DFT results

YScAgCu (space group P4mm), (110) surface, 9.5 Å film / HSEsol (remark: doubtful: it includes the strain energy of another functional's geometry) / E_surf 1.23 J/m^2
AlTiTaO6(100) surface (space group No. 102), 6.9 Å thick / AM05 (remark: doubtful: it includes the strain energy of another functional's geometry) / E_surf 1.17 J/m^2
ordered HgS0.4Se0.4Te0.2(100) surface (space group No. 119), 8.7 Å thick / LDA (remark: doubtful: it includes the strain energy of another functional's geometry) / E_surf 0.30 J/m^2
Cs2TiBr5I(100) surface (space group No. 107), 3.8 Å thick / r2SCAN / E_surf 0.12 J/m^2
Au5Cu3(110) surface (space group No. 123), 8.0 Å thick / PBEsol / E_surf 1.39 J/m^2
Sr2Ca2Zn3(10-11) surface (space group No. 166), 8.9 Å thick / PBEsol / E_surf 0.66 J/m^2
HfZr2NbN4(11-20) surface (space group No. 160), 7.9 Å thick / MACE-MPA-0 (machine-learned potential) / E_surf 2.23 J/m^2
KCuH2(110) surface (space group No. 12), 16.6 Å thick / HISS (remark: doubtful: it includes the strain energy of another functional's geometry) / E_surf 0.37 J/m^2
HfTaNb(11-20) surface (space group No. 156), 9.4 Å thick / r²SCAN+SOC (remark: doubtful: it includes the strain energy of another functional's geometry) / E_surf 2.18 J/m^2
ScTi5Co6(001) surface (space group No. 71), 12.6 Å thick / PBEsol / E_surf 2.19 J/m^2
ordered BaZnSi0.5Sn0.5(11-20) surface (space group No. 187), 4.5 Å thick / PBEsol / E_surf 0.71 J/m^2
Ni7As2Te(100) surface (space group No. 139), 3.8 Å thick / PET-OMat-S (machine-learned potential) / E_surf 1.09 J/m^2
Co (cobalt metal) (space group No. 225), (111) face, 8.0 Å thick / PET-OMat-S (machine-learned potential) / E_surf 2.06 J/m^2 [measured: Co (Fm-3m): mean surface energy 2.282 J/m² (high temperature, near melting point)]
Sr2PtAl(11-20) surface (space group No. 160), 6.5 Å thick / MS-B86bl (remark: doubtful: it includes the strain energy of another functional's geometry) / E_surf 0.67 J/m^2
Zr4C2SbS(11-20) surface (space group No. 187), 8.5 Å thick / vdW-DF2 (remark: doubtful: it includes the strain energy of another functional's geometry) / E_surf 1.58 J/m^2
SrCa2Te3(001) surface (space group No. 71), 13.6 Å thick / r2SCAN / E_surf 0.71 J/m^2